DFT results

A (100)-cut slab of Y8Ti (about 10 Å thick ({110} on the underlying cubic axes), with Sc for the outermost Y) was studied in DFT (PBEsol), where its avg. NN distance r_NN equals 3.168 angstrom, its thickness between the outermost atoms equals 8.097 angstrom and its nearest-neighbour separation between a substitutional atom and the host film equals 3.044 angstrom.

Within r2SCAN meta-GGA, Ba2O (100) (P4/nmm) (12.6 Å film) is found to have an avg. NN distance r_NN of 2.478 angstrom, a vertical distance between the film's topmost and bottommost nuclei of 10.40 angstrom and a minimum interatomic distance of 2.371 angstrom.

Within r2SCAN meta-GGA, PtPd4Cu4 (100) (I4/mmm) (8.0 Å film) is found to have an avg. NN distance r_NN of 2.566 angstrom, a vertical distance between the film's topmost and bottommost nuclei of 6.750 angstrom and a minimum interatomic distance of 2.528 angstrom.

Au3In (001) (Pmmn) (20.5 Å film) was studied in r2SCAN meta-GGA, where its avg. NN distance r_NN equals 2.885 angstrom, its vertical distance between the film's topmost and bottommost nuclei equals 18.71 angstrom and its minimum interatomic distance equals 2.831 angstrom.

The (010) surface of BiInSe3 (Pnma) (6.1 Å film) was studied in HSE06 hybrid DFT, where its avg. NN distance r_NN equals 2.594 angstrom, its vertical distance between the film's topmost and bottommost nuclei equals 5.830 angstrom and its minimum interatomic distance equals 2.470 angstrom.

Ca3Mg2In3 (010) (Immm) (4.9 Å film) was studied in r2SCAN meta-GGA, where its avg. NN distance r_NN equals 3.062 angstrom, its vertical distance between the film's topmost and bottommost nuclei equals 4.140 angstrom and its minimum interatomic distance equals 2.913 angstrom.

yttrium fluoroselenide (10-10) (P63/mmc) (3.5 Å film) was studied in HSE06 hybrid DFT, where its avg. NN distance r_NN equals 2.395 angstrom, its vertical distance between the film's topmost and bottommost nuclei equals 3.196 angstrom and its minimum interatomic distance equals 1.967 angstrom.

Within r2SCAN meta-GGA, V9Ir (010) (C2/m) (8.4 Å film) is found to have an avg. NN distance r_NN of 2.496 angstrom, a vertical distance between the film's topmost and bottommost nuclei of 6.269 angstrom and a minimum interatomic distance of 2.472 angstrom.

Within r2SCAN meta-GGA, Ta3Mo5 (100) (I4/mmm) (9.0 Å film) is found to have an avg. NN distance r_NN of 2.691 angstrom, a vertical distance between the film's topmost and bottommost nuclei of 6.743 angstrom and a minimum interatomic distance of 2.618 angstrom.

Within r2SCAN meta-GGA, Zr5NiZn4 (101) (P4/mmm) (9.6 Å film) is found to have an avg. NN distance r_NN of 2.739 angstrom, a vertical distance between the film's topmost and bottommost nuclei of 9.547 angstrom and a minimum interatomic distance of 2.503 angstrom.

Within HSE06+D3, a sheet of InGa3Se4 (Cm) (1 layer) is found to have an avg. NN distance r_NN of 2.480 angstrom, a thickness between the outermost atoms of 5.039 angstrom, a lattice constant a of 3.821 angstrom and a lattice parameter b of 6.630 angstrom.

Within r2SCAN meta-GGA, SrRuPF (100) (P4/nmm) (4.0 Å film) is found to have an avg. NN distance r_NN of 2.318 angstrom, a vertical distance between the film's topmost and bottommost nuclei of 2.324 angstrom and a minimum interatomic distance of 2.247 angstrom.

The (100) surface of Cd3Zn2SeTe4 (I-4m2) (6.6 Å film) was studied in HSE06 hybrid DFT, where its avg. NN distance r_NN equals 2.660 angstrom, its vertical distance between the film's topmost and bottommost nuclei equals 4.987 angstrom and its minimum interatomic distance equals 2.431 angstrom.

Within HSE06 hybrid DFT, MgZn2Te3 (110) (Cmc21) (12.8 Å film) is found to have an avg. NN distance r_NN of 2.649 angstrom, a vertical distance between the film's topmost and bottommost nuclei of 12.47 angstrom and a minimum interatomic distance of 2.569 angstrom.

Within DFT (PBEsol), a (110)-cut slab of YAu2In (about 7 Å thick, with Ag for the outermost Au) is found to have an avg. NN distance r_NN of 2.919 angstrom, a thickness between the outermost atoms of 5.073 angstrom and a nearest-neighbour separation between a substitutional atom and the host film of 2.908 angstrom.

Within r2SCAN meta-GGA, SrRhAs (001) (P213) (9.7 Å film) is found to have an avg. NN distance r_NN of 2.557 angstrom, a vertical distance between the film's topmost and bottommost nuclei of 8.137 angstrom and a minimum interatomic distance of 2.326 angstrom.